| Compound | Case | Functional | Remark | Result |
|---|---|---|---|---|
| TiN(100) (clean surface) | reaction Ru(chd)(CO)3 → Ru(chd)(CO)2* + CO* (Ru(chd)(CO)3 = tricarbonyl(1,3-cyclohexadiene)ruthenium) at a full inhibitor layer of 3-hexyne (bound by hexyne → C6H9* + ½ H2; 2.8 per nm²), 1.78 nm² surface unit cell | optB88-vdW//r2SCAN+rVV10 | not checked against measurements; from a constrained structure, not a true saddle | transition-state energy (relative to the separated reactants) 0.56 eV; activation barrier (from the adsorbed state) 1.24 eV; shift of the transition-state energy by the inhibitor (inhibited less uninhibited surface, each at its best site) 1.31 eV |
| NH₂/NH-terminated amorphous Si₃N₄ (4.3 NH₂/nm², 4.3 NH/nm²) | reaction N-H* + Ni(dmap)2 → N-Ni(dmap)* + Hdmap (Ni(dmap)2 = bis(1-dimethylamino-2-propoxo)nickel), 2.33 nm² surface unit cell | ωB97M-V//r2SCAN+rVV10 | r2SCAN+rVV10 missed its lab check on barriers; a structure isn't fully relaxed; its edge-sharing tetrahedra may be unusually reactive; its electronic state is in doubt; one patch of a glass that a learned potential made; the slab has a lower form | transition-state energy (relative to the separated reactants) -0.22 eV |
| OH-terminated amorphous SiO₂ (4.1 OH nm⁻²) | reaction O-[C10H23Si]* + Hf(NMe2)4 → O-Hf(NMe2)3* + [C10H23Si]NMe2 (Hf(NMe2)4 = tetrakis(dimethylamido)hafnium) at a full inhibitor layer of (dimethylamino)dimethyl(octyl)silane (bound by SiMe2(nOct)(NMe2) + H* → SiC10H23* + C2H7N; 2.8 per nm²), 1.45 nm² surface unit cell | rev-vdW-DF2//r2SCAN+rVV10 | not checked against measurements; one patch of a glass that a learned potential made; the slab has a lower form | transition-state energy (relative to the separated reactants) 2.17 eV; activation barrier (from the adsorbed state) 3.05 eV; reaction energy (from the separated reactants to the adsorbed products) 1.41 eV; reaction energy (from the separated reactants to the separated products) 0.73 eV |
| clean (0001) facet of Ru | reaction Ru(tmm)(CO)3 → Ru(tmm)(CO)2* + CO* (Ru(tmm)(CO)3 = tricarbonyl(trimethylenemethane)ruthenium) at a full inhibitor layer of pinacolborane (bound by HBpin → BC6H12O2* + ½ H2; 2.5 per nm²), less one molecule per cell,, 1.57 nm² surface unit cell | r2SCAN+rVV10 | not checked against measurements; from a constrained structure, not a true saddle | transition-state energy (relative to the separated reactants) -4.08 eV; activation barrier (from the adsorbed state) 0.01 eV; shift of the transition-state energy by the inhibitor (inhibited less uninhibited surface, each at its best site) -0.14 eV |
| OH-terminated amorphous Al₂O₃ (7.2 OH nm⁻²) | reaction MoCl5 → MoCl4* + Cl* at a full inhibitor layer of benzoic acid (bound by PhCOOH + OH* → C7H5O2* + H2O; 4.5 per nm²), less one molecule per cell,, 1.11 nm² surface unit cell | optB88-vdW//r2SCAN+rVV10 | not checked against measurements; from a constrained structure, not a true saddle; one patch of a glass that a learned potential made; the slab has a lower form | transition-state energy (relative to the separated reactants) 0.23 eV; activation barrier (from the adsorbed state) 1.19 eV; shift of the transition-state energy by the inhibitor (inhibited less uninhibited surface, each at its best site) 1.81 eV |
| OH-terminated amorphous HfO₂ (6.7 OH nm⁻²) | reaction O-[C3H9Si]* + InMe3 → O-InMe2* + [C3H9Si]Me (InMe3 = trimethylindium) at a full inhibitor layer of (dimethylamino)trimethylsilane (bound by SiMe3(NMe2) + H* → SiC3H9* + C2H7N; 2.5 per nm²), 1.19 nm² surface unit cell | rev-vdW-DF2//r2SCAN+rVV10 | not checked against measurements; from a constrained structure, not a true saddle; one patch of a glass that a learned potential made | transition-state energy (relative to the separated reactants) 1.25 eV; activation barrier (from the adsorbed state) 1.59 eV |
| bare W(110) | reaction MoCl5 → MoCl4* + Cl* at a full inhibitor layer of pinacolborane (bound by HBpin → BC6H12O2* + ½ H2; 2.7 per nm²), 1.48 nm² cell | r2SCAN+rVV10 | not checked against measurements; from a constrained structure, not a true saddle; the inhibitors move aside, over an unknown barrier; the top may be a constrained point on the way into the layer | transition-state energy (relative to the separated reactants) -1.15 eV; shift of the transition-state energy by the inhibitor (inhibited less uninhibited surface, each at its best site) 5.60 eV |
| a-TiO₂ with 4.1 OH nm⁻², bearing O-Ru(C₅H₅)* from O-H* + RuCp2 → O-Ru(C₅H₅)* + CpH | reaction Ru(C5H5)* + H2 → RuH(C5H5)* + H* (with that H on an atom that held the fragment), 1.46 nm² surface unit cell | HSE06-D3(BJ)//r2SCAN+rVV10 | not checked against measurements; a lower path may exist; one patch of a glass that a learned potential made | transition-state energy (relative to the separated reactants) 0.79 eV |